Simulation summary

[r²SCAN + T-matrix and Boltzmann transport] diamond-cubic Ge [Fd-3m], interstitial B, charge +1, no free-carrier scattering (remark: this method missed its lab check on dopants that give free carriers): phononic thermal conductivity at room temperature with 1 × 10¹⁷ defects per cubic centimeter = 60.3 W/(m K), kL (300 K, defect conc. 1e18 cm⁻³) = 59.9 W/(m K), phonon contribution to the thermal conductivity at room temperature with 1 × 10¹⁹ defects per cm³ = 56.0 W/(m K), lattice thermal conductivity (LTC) with 1 × 10^20 defects/cm^3 at room temperature = 41.4 W/(m K), phonon thermal conductivity at room temperature and a defect density of 1 × 10²¹ cm⁻³ = 25.1 W/(m K)